crystal & case & theory & remark & result \\
\hline
V_N near the interfaces of Si₃N₄ on polar-terminated Al₀.₂₅Ga₀.₇₅N & interface 1, metal-polar (0001) surface of Al₀.₂₅Ga₀.₇₅N adjoining Si₃N₄: site 3.9 Å within Al₀.₂₅Ga₀.₇₅N, bonded to 4 Ga & HSE06 & one site in one model & net spin magnetic moment in charge state +3 0.00 μB; closest Ga–Ga distance across the vacancy at charge +3 3.80 Å \\
a Si dangling bond (backed by two O and one Si) with added S near the interface of SiO2 on Si0.75Ge0.25(110) strained to Si & 1.4 Å into the amorphous SiO2 from interface 1 & HSE06 & one site in one model; the passivant also bonds to other atoms & net spin magnetic moment in charge state -1 0.00 μB; d(S–Si), shortest bond of the S atom, q = -1 2.071 Å; IAO charge of the S atom, charge state -1 -0.49 e \\
O vacancy decorated with NH near the interface of amorphous Al₂O₃ on amorphous InGaZnO₄ & 6.4 Å into the a-InGaZnO₄ from interface 1 & HSE06 & one site in one model; the passivant doesn't stay bonded at the defect; the defect moves or rebonds away from this site; its depth differs with its charge & net spin magnetic moment in charge state +6 0.00 μB \\
In-vacancy defect near the interface of pseudomorphically strained In₀.₅Ga₀.₅As on InP(001) & distance from interface 1 into In₀.₅Ga₀.₅As = 5.1 Å, 4 bonds to As & HSE06 & one site in one model & net spin magnetic moment in charge state -2 1 μB; closest As–As distance across the vacancy at charge -2 3.54 Å; maximum Hirshfeld spin moment on a single atom (As), charge state -2 0.52 μB \\
interstitial-type In defect near the boundary of non-crystalline HfO₂ on non-crystalline InGaZn₄O₇ & 6.0 Å into the amorphous HfO2 from interface 1, bonded to 6 O at charge +3, bonded to 1 Hf + 3 O at charge +1 & HSE06 & one site in one model & net spin magnetic moment in charge state +1 0.00 μB; d(In–O), shortest bond of the In atom, q = +1 2.135 Å; IAO charge of the In atom, charge state +1 0.42 e \\
O interstitial near the interface of SiO₂ and Si₀.₅Ge₀.₅(001) strained to Si & on the amorphous SiO₂ side of interface 2 at 3.7 Å, 1 O + 1 Si neighbours in the 0 state and 2 Si in the -2 state & HSE06 & one site in one model; its depth differs with its charge & net spin magnetic moment in charge state -2 0.00 μB; d(O–Si), shortest bond of the O atom, q = -2 1.617 Å; IAO charge of the O atom, charge state -2 -0.94 e \\
O vacancy in the vicinity of the a-Al₂O₃/a-HfO₂ interface & within a-Al₂O₃, 5.0 Å beyond interface 1, first shell of 3 Al & HSE06 & one site in one model & net spin magnetic moment in charge state +1 1 μB; closest Al–Al distance across the vacancy at charge +1 2.97 Å; maximum Hirshfeld spin moment on a single atom (Al), charge state +1 0.27 μB \\
oxygen vacancy near the a-SiO₂/β-Ga₂O₃(010) interface & within a-SiO₂, 5.8 Å beyond interface 1, first shell of 2 Si & HSE06 & one site in one model & net spin magnetic moment in charge state +2 0.00 μB; closest Si–Si distance across the vacancy at charge +2 5.07 Å \\